Simulation summary

Calculations on a cubic ZnSe(110)/orthorhombic RbO(011) stack with r2SCAN+rVV10 yield a work of separation (WoS) of 0.20 J/m2, a shortest nearest-neighbor distance across the interface of 3.36 Å and an interface dipole potential step ΔV of 1.70 eV.

Calculations on a fcc Cu(111)/zircon-type HfSiO4(100) stack with r2SCAN+rVV10 yield a shortest nearest-neighbor distance across the interface of 1.98 Å and an interface dipole potential step ΔV of 0.34 eV.

With HSE06 with r2SCAN's spin-orbit shift, we obtain for the ZrS3/In2Se3-oct vdW heterojunction a calculated band gap of In2Se3-oct of 1.504 eV and a calculated band gap of ZrS3 of 2.013 eV.

With r2SCAN+rVV10 with HSE06 band edges, we obtain for cubic SrTiO3(110) covered by cubic MgAg(110) (remark: this method failed a lab check: a barrier's change between two metals on one substrate) an n-type Schottky barrier height of 0.07 eV and a p-type Schottky barrier height of 3.26 eV.

With r2SCAN+rVV10 with HSE06 band edges, we obtain for cubic Rb2PbCl6(111) covered by delafossite PtCoO2(0001) (remark: this method failed a lab check: a barrier's change between two metals on one substrate) an n-type Schottky barrier height of -0.16 eV and a p-type Schottky barrier height of 2.44 eV.

Calculations on the baddeleyite-type ZrO2(−111)/K(110) interface with r2SCAN+rVV10 yield an interfacial distance of 1.86 Å.

With r2SCAN+rVV10, we obtain for P63mc GaN(11-20) on P3121 GeO2(10-10) a shortest nearest-neighbor distance across the interface of 1.82 Å and an interface dipole potential step ΔV of -1.51 eV.

With r2SCAN with HSE06 band edges, we obtain for IrSr on amorphous Al2O3 (remark: a learned potential made the glass; doubtful) a p-type Schottky barrier height of 5.111 eV.

With r2SCAN, we obtain for Ta0.8Ca0.2O2.2 on GaN (remark: a learned potential made the glass) an insulator density of 6.587 g/cm3 and an ε_inf (insulator) of 3.856.

Calculations on a cubic LaAlO3(110)/bcc Ta(110) stack with r2SCAN+rVV10 (remark: an idealized interface; this method failed its lab check) yield a reciprocal of the relaxed-ion interface capacitance per unit area of 0.0 m²/F and a relaxed-ion equivalent oxide thickness change ΔEOT of 0.0 Å.

With r2SCAN, we obtain for ZrO2 with a crystalline Ir3Nb metal gate, interfacial oxygen 7 nm⁻² (remark: a learned potential made the glass) a Φ_m of the separated electrode of 5.648 eV and a work of separation with slabs frozen at the interface geometry of 3.023 J/m2.

Calculations on the In2AsP(001)/Y3Si5 interface with r2SCAN yield an interface energy of 0.01 J/m2.